Computed values

We ran HSE06 hybrid DFT on Ir incorporated on the Ga sublattice in ordered Ga0.25Al0.75P (P-43m, cubic) (an ordered alloy) and found that its emission width at 300 K (electron capture at charge +1) is 0.28 eV.
When As incorporated on the Te sublattice in ordered Mg0.75Cd0.25Te (P-43m, cubic) (an ordered alloy) is calculated with DD-RSH-CAM (remark: a charge may not be stable; this method missed its lab check on levels), the emission width at 300 K (electron capture at charge 0) is 0.37 eV.